Crystal & Case & Functional & Remark & Result \\
\hline
bare (110) face of tungsten & tetraisopropoxohafnium adsorbed on a full inhibitor layer of butanethiol (bound by BuSH → C4H9* + S* + ½ H2; 2.7 per nm²), less one molecule per cell,, in-plane cell area 1.48 nm² & transition-state theory on r2SCAN+rVV10 & not checked against measurements; with estimated vibrations & Arrhenius activation energy for molecular desorption (250 °C) 2.19 eV; log₁₀ of the Arrhenius prefactor for desorption of the intact molecule, in s⁻¹, at 250 °C 22.6; log10 of the first-order rate constant for molecular desorption in s⁻¹ at 150 °C -3.5; log10 of the first-order rate constant for molecular desorption in s⁻¹ at 250 °C 1.5; log10 of the first-order rate constant for molecular desorption in s⁻¹ at 350 °C 4.9 \\
methylated a-SiO$_2$ (SiOCH model) with 2.8 Si-CH$_3$ and 1.4 OH per nm² & RuO4 adsorbed on a full inhibitor layer of pivalic acid (bound by tBuCOOH + OH* → C5H9O2* + H2O; 0.7 per nm²), in-plane cell area 1.45 nm² & transition-state theory on ωB97M-V//r2SCAN+rVV10 & not checked against measurements; one patch of a glass that a learned potential made; the slab may have a lower form; with estimated vibrations & Arrhenius activation energy for molecular desorption (250 °C) 0.49 eV; log10 of the first-order rate constant for molecular desorption in s⁻¹ at 150 °C 9.6; log10 of the first-order rate constant for molecular desorption in s⁻¹ at 250 °C 10.7; log10 of the first-order rate constant for molecular desorption in s⁻¹ at 350 °C 11.4 \\
Cu$_2$O(100) surface bearing 5.6 bridging OH groups per nm², representing the native oxide of copper & tricarbonyl(trimethylenemethane)ruthenium adsorbed on a full inhibitor layer of aniline (bound by aniline + OH* → C6H6N* + H2O; 4.2 per nm²), less one molecule per cell,, in-plane cell area 1.43 nm² & transition-state theory on r2SCAN+rVV10 & not checked against measurements; with estimated vibrations & Arrhenius activation energy for molecular desorption (250 °C) 0.56 eV; log₁₀ of the Arrhenius prefactor for desorption of the intact molecule, in s⁻¹, at 250 °C 17.6; log10 of the first-order rate constant for molecular desorption in s⁻¹ at 150 °C 10.9; log10 of the first-order rate constant for molecular desorption in s⁻¹ at 250 °C 12.2; log10 of the first-order rate constant for molecular desorption in s⁻¹ at 350 °C 13.0 \\
bare (0001) face of ruthenium & (cyclopentadienyl)tris(dimethylamido)hafnium adsorbed on a full inhibitor layer of pyridine (bound by pyridine → pyridine*; 2.5 per nm²), less one molecule per cell,, in-plane cell area 1.57 nm² & transition-state theory on optB88-vdW//r2SCAN+rVV10 & not checked against measurements; with estimated vibrations & Arrhenius activation energy for molecular desorption (250 °C) 1.78 eV; log10 of the first-order rate constant for molecular desorption in s⁻¹ at 150 °C 2.6; log10 of the first-order rate constant for molecular desorption in s⁻¹ at 250 °C 6.7; log10 of the first-order rate constant for molecular desorption in s⁻¹ at 350 °C 9.4 \\
amorphous TiO$_2$ surface with an OH density of 4.1 nm⁻² & MoCl5 adsorbed on a full inhibitor layer of bis(dimethylamino)dimethylsilane (bound by SiMe2(NMe2)2 + H* → SiC4H12N* + C2H7N; 2.0 per nm²), in-plane cell area 1.46 nm² & transition-state theory on optB88-vdW//r2SCAN+rVV10 & not checked against measurements; one patch of a glass that a learned potential made; the adsorbed precursor is ionized, so this holds only at about one per cell; with estimated vibrations & Arrhenius activation energy for molecular desorption (400 °C) 0.88 eV; log10 of the first-order rate constant for molecular desorption in s⁻¹ at 250 °C 8.0; log10 of the first-order rate constant for molecular desorption in s⁻¹ at 400 °C 9.9; log10 of the first-order rate constant for molecular desorption in s⁻¹ at 550 °C 11.1 \\
TiN(100) (clean surface) & tetraisopropoxohafnium adsorbed, in-plane cell area 1.78 nm² & transition-state theory on r2SCAN+rVV10 & not checked against measurements & Arrhenius activation energy for molecular desorption (250 °C) 4.05 eV; log₁₀ of the Arrhenius prefactor for desorption of the intact molecule, in s⁻¹, at 250 °C 23.6; log10 of the first-order rate constant for molecular desorption in s⁻¹ at 150 °C -24.7; log10 of the first-order rate constant for molecular desorption in s⁻¹ at 250 °C -15.5; log10 of the first-order rate constant for molecular desorption in s⁻¹ at 350 °C -9.2; log10 of the first-order rate constant for molecular desorption in s⁻¹ at 450 °C -4.7 \\
amorphous Si$_3$N$_4$, surface groups: 4.3 NH$_2$/nm² + 4.3 NH/nm² & dimethylbis(methylcyclopentadienyl)hafnium adsorbed, in-plane cell area 2.33 nm² & transition-state theory on HSE06-D3(BJ)//r2SCAN+rVV10 & not checked against measurements; one patch of a glass that a learned potential made; the slab has a lower form & Arrhenius activation energy for molecular desorption (250 °C) 0.89 eV; log10 of the first-order rate constant for molecular desorption in s⁻¹ at 150 °C 7.2; log10 of the first-order rate constant for molecular desorption in s⁻¹ at 250 °C 9.2; log10 of the first-order rate constant for molecular desorption in s⁻¹ at 350 °C 10.6; log10 of the first-order rate constant for molecular desorption in s⁻¹ at 450 °C 11.6 \\
amorphous HfO$_2$ surface with an OH density of 6.7 nm⁻² & dichlorobis(cyclopentadienyl)hafnium adsorbed on a full inhibitor layer of acetic acid (bound by AcOH + OH* → C2H3O2* + H2O; 6.7 per nm²), in-plane cell area 1.19 nm² & transition-state theory on ωB97M-V//r2SCAN+rVV10 & not checked against measurements; one patch of a glass that a learned potential made; with estimated vibrations & Arrhenius activation energy for molecular desorption (250 °C) 0.95 eV; log10 of the first-order rate constant for molecular desorption in s⁻¹ at 150 °C 6.3; log10 of the first-order rate constant for molecular desorption in s⁻¹ at 250 °C 8.5; log10 of the first-order rate constant for molecular desorption in s⁻¹ at 350 °C 9.9 \\
hydroxylated monoclinic ZrO2(-111), with 4.5 bridging OH per nm² & tricarbonyl(trimethylenemethane)ruthenium adsorbed on a full inhibitor layer of aniline (bound by aniline + OH* → C6H6N* + H2O; 2.3 per nm²), less one molecule per cell,, 1.33 nm² cell & transition-state theory on HSE06-D3(BJ)//r2SCAN+rVV10 & not checked against measurements; with estimated vibrations & Arrhenius activation energy for molecular desorption (250 °C) 1.06 eV; log10 of the first-order rate constant for molecular desorption in s⁻¹ at 150 °C 4.2; log10 of the first-order rate constant for molecular desorption in s⁻¹ at 250 °C 6.7; log10 of the first-order rate constant for molecular desorption in s⁻¹ at 350 °C 8.3 \\
amorphous Al$_2$O$_3$ surface with an OH density of 7.2 nm⁻² & W(CO)6 adsorbed on a full inhibitor layer of (dimethylamino)trimethylsilane (bound by SiMe3(NMe2) + H* → SiC3H9* + C2H7N; 2.7 per nm²), in-plane cell area 1.11 nm² & transition-state theory on ωB97M-V//r2SCAN+rVV10 & not checked against measurements; one patch of a glass that a learned potential made; the slab has a lower form; with estimated vibrations & Arrhenius activation energy for molecular desorption (250 °C) 0.57 eV; log10 of the first-order rate constant for molecular desorption in s⁻¹ at 150 °C 9.7; log10 of the first-order rate constant for molecular desorption in s⁻¹ at 250 °C 11.0; log10 of the first-order rate constant for molecular desorption in s⁻¹ at 350 °C 11.9 \\
bare C54-TiSi2(001) & MoCl5 adsorbed on a full inhibitor layer of pyridine (bound by pyridine → C5H4N* + H*; 3.8 per nm²), less one molecule per cell,, 1.57 nm² cell & transition-state theory on optB88-vdW//r2SCAN+rVV10 & not checked against measurements; the slab has a lower form; with estimated vibrations & Arrhenius activation energy for molecular desorption (400 °C) 3.90 eV; log10 of the first-order rate constant for molecular desorption in s⁻¹ at 250 °C -18.3; log10 of the first-order rate constant for molecular desorption in s⁻¹ at 400 °C -9.9; log10 of the first-order rate constant for molecular desorption in s⁻¹ at 550 °C -4.5 \\
bare Co(0001) & MoCl5 adsorbed on a full inhibitor layer of 3-hexyne (bound by hexyne → C6H9* + ½ H2; 3.4 per nm²), 1.47 nm² cell & transition-state theory on r2SCAN+rVV10 & not checked against measurements; each molecule is taken to wait as the bound ion; the adsorbed precursor is ionized, so this holds only at about one per cell; with estimated vibrations & Arrhenius activation energy for molecular desorption (400 °C) 1.67 eV; log₁₀ of the Arrhenius prefactor for desorption of the intact molecule, in s⁻¹, at 400 °C 16.8; log10 of the first-order rate constant for molecular desorption in s⁻¹ at 250 °C 0.7; log10 of the first-order rate constant for molecular desorption in s⁻¹ at 400 °C 4.3; log10 of the first-order rate constant for molecular desorption in s⁻¹ at 550 °C 6.6 \\
bare (110) face of molybdenum & N,N-dimethylaniline adsorbed, in-plane cell area 1.12 nm² & transition-state theory on r2SCAN+rVV10 & - & Arrhenius activation energy for molecular desorption (250 °C) 3.60 eV; log₁₀ of the Arrhenius prefactor for desorption of the intact molecule, in s⁻¹, at 250 °C 20.2; log10 of the first-order rate constant for molecular desorption in s⁻¹ at 150 °C -22.7; log10 of the first-order rate constant for molecular desorption in s⁻¹ at 250 °C -14.5; log10 of the first-order rate constant for molecular desorption in s⁻¹ at 350 °C -9.0; log10 of the first-order rate constant for molecular desorption in s⁻¹ at 450 °C -5.0 \\
bare (111) face of copper & triethylaluminium adsorbed, in-plane cell area 0.88 nm² & transition-state theory on r2SCAN+rVV10 & crowded by its periodic images & Arrhenius activation energy for molecular desorption (250 °C) 1.41 eV; log₁₀ of the Arrhenius prefactor for desorption of the intact molecule, in s⁻¹, at 250 °C 18.4; log10 of the first-order rate constant for molecular desorption in s⁻¹ at 150 °C 1.6; log10 of the first-order rate constant for molecular desorption in s⁻¹ at 250 °C 4.8; log10 of the first-order rate constant for molecular desorption in s⁻¹ at 350 °C 7.0; log10 of the first-order rate constant for molecular desorption in s⁻¹ at 450 °C 8.5 \\
amorphous InGaZnO$_4$ surface with an OH density of 6.9 nm⁻² & HfCl4 adsorbed, in-plane cell area 1.16 nm² & transition-state theory on HSE06-D3(BJ)//r2SCAN+rVV10 & not checked against measurements; includes a rearrangement of the surface; one patch of a glass that a learned potential made; the adsorbed molecule has a nearly broken bond; the slab has a lower form & Arrhenius activation energy for molecular desorption (250 °C) 3.33 eV; log10 of the first-order rate constant for molecular desorption in s⁻¹ at 150 °C -21.0; log10 of the first-order rate constant for molecular desorption in s⁻¹ at 250 °C -13.4; log10 of the first-order rate constant for molecular desorption in s⁻¹ at 350 °C -8.3; log10 of the first-order rate constant for molecular desorption in s⁻¹ at 450 °C -4.6 \\